Calculations on BaTiP2 [#166] with DFT-PBEsol yield a wavenumber of the lowest-lying optical phonon at the Brillouin zone centre (negative if imaginary) of 113.8 1/cm.